Calculated properties

When Hf(HN(CH3)2)Cp(NH) adsorbed on Hf/N-terminated HfN(100) is calculated with rev-vdW-DF2 (remark: the program warned about an electronic state), the shortest Hf-N distance (adsorbate Hf, surface N) is 2.25 Å, the nearest-neighbor distance from adsorbate Hf to surface Hf is 3.10 Å, the shortest C-Hf distance (adsorbate C, surface Hf) is 2.77 Å, the shortest N-Hf distance (adsorbate N, surface Hf) is 2.11 Å, the max. Hf-N bond length (adsorbate) is 2.38 Å and the C-N bond length of the adsorbed species is 1.48 Å.